First-principles data

HfTa₂C₃ [P2₁/m] was studied in r²SCAN, where its enthalpy of formation equals -0.9 eV/atom.

BaZrO₂F₂ [R3m] was studied in SevenNet-0 (machine-learned potential), where its enthalpy of formation equals -3.4 eV/atom.

Within LDA, TiTaSiGe [Pmmm] (remark: doubtful: it includes the strain energy of another functional's geometry) is found to have an enthalpy of formation of -0.4 eV/atom.

Cu₂Zn₃O₅ [Imm2] was studied in PBEsol (remark: doubtful), where its enthalpy of formation equals -1.0 eV/atom.

Within PBEsol, Ni5Hg4Ga [P4/m] (remark: doubtful: it includes the strain energy of another functional's geometry) is found to have an enthalpy of formation of 0.0 eV/atom.

Within PBE, NbTlAlAs₂ [P4̄m2] is found to have an enthalpy of formation of -0.1 eV/atom.

SrCaHf₂O₆ [P4/mmm] was studied in LDA (remark: doubtful: it includes the strain energy of another functional's geometry), where its enthalpy of formation equals -3.8 eV/atom.

Within PET-OMAD-S (machine-learned potential), GeBiSb₃Se₇ [P3m1] (remark: doubtful: it includes the strain energy of another functional's geometry) is found to have an enthalpy of formation of -0.3 eV/atom.

Cr₂S₃O₉ [P6₃/m] was studied in PBE+U, where its enthalpy of formation equals -1.9 eV/atom.

HoNiGe [Pnma] was studied in PBE, where its enthalpy of formation equals -0.8 eV/atom.

Within PBEsol, LaCdGe [P6̄m2] is found to have an enthalpy of formation of -0.6 eV/atom.

Within PBE, BaLaFe₂O₆ [R32] (remark: doubtful: it includes the strain energy of another functional's geometry) is found to have an enthalpy of formation of -2.2 eV/atom.

Within LDA, a sheet of MoReS₄ (remark: doubtful: it includes the strain energy of another functional's geometry) is found to have an enthalpy of formation of -0.7 eV/atom.

Nb₄Pt₃P₈ [P4̄m2] was studied in PET-OMat-S (machine-learned potential), where its enthalpy of formation equals -0.5 eV/atom.

half-Heusler HfNiSi was studied in MACE-MPA-0 (machine-learned potential), where its enthalpy of formation equals -0.8 eV/atom.

Hf₄VC₅ [R3̄m] was studied in PBE, where its enthalpy of formation equals -0.9 eV/atom.

Within r²SCAN, TaLiS₂ [P6₃/mmc] is found to have an enthalpy of formation of -1.2 eV/atom.

Within PET-OMat-S+D3(BJ) (machine-learned potential), AlP [R3̄m] is found to have an enthalpy of formation of -0.3 eV/atom. Experimentally, AlP (zincblende, F-43m) has a formation enthalpy of -164.4 kJ/mol, or -0.8519 eV/atom (298.15 K).

HfTiSi₄ [F222] was studied in PET-OMAD-S (machine-learned potential), where its enthalpy of formation equals -0.6 eV/atom.

Within PW91, TiIrCo₂Si₄ [Pm] is found to have an enthalpy of formation of -0.4 eV/atom.

Within PBEsol, TaNbBi₂ [Pc] is found to have an enthalpy of formation of 0.4 eV/atom.

Within PBEsol, CuSrH₃ [Pm3̄m] is found to have an enthalpy of formation of -0.4 eV/atom.

Pb₃Si₅ [Amm2] was studied in PBEsol, where its enthalpy of formation equals 0.4 eV/atom.

Within PET-OMat-S (machine-learned potential), WNi [P4/mmm] is found to have an enthalpy of formation of 0.1 eV/atom.

Within RPBE+D3, CuGaS2 [Pmn21] is found to have an enthalpy of formation of -0.3 eV/atom.

MgAl [R-3m] was studied in PET-OMat-S (machine-learned potential), where its enthalpy of formation equals 0.0 eV/atom.

Within PBEsol, W₂CrReO₁₂ [Imm2] is found to have an enthalpy of formation of -1.9 eV/atom.

Within PBEsol+D3, PbSi₅C₆ [P3m1] (remark: doubtful: it includes the strain energy of another functional's geometry) is found to have an enthalpy of formation of 0.2 eV/atom.

PbGeAs₂ [R3m] was studied in PET-OMat-S+D3(BJ) (machine-learned potential), where its enthalpy of formation equals 0.2 eV/atom.

Li₃Cl₂F [I4/mmm] was studied in PBE+D3(BJ) (remark: doubtful: it includes the strain energy of another functional's geometry), where its enthalpy of formation equals -2.2 eV/atom.

Within SCAN, RuSi₂ [P6/mmm] (remark: doubtful: it includes the strain energy of another functional's geometry) is found to have an enthalpy of formation of 0.3 eV/atom. As measured, RuSi2 (phase not stated) has a formation enthalpy of -16 kcal/mol (298 K).

BaCuO₂ [Cmmm] was studied in PBEsol, where its enthalpy of formation equals -1.7 eV/atom.